La6Co13Bi [I4/mcm] was studied in r2SCAN, where its magnetisation μ_0M equals 0.62 T and its electron spin polarisation at ε_F equals -38 %. RbAu3Tl4 [P4/mmm] was studied in r2SCAN, where its average Bader charge of Rb equals 0.77 e, its average Bader charge of Au equals -0.61 e and its average Bader charge of Tl equals 0.26 e.